formula	symmetry	method	calculated widest gap near the Fermi level [eV]	calculated gap between filled and empty levels [eV]
CaMgAsO4F	C2/c	TASK	6.454	6.454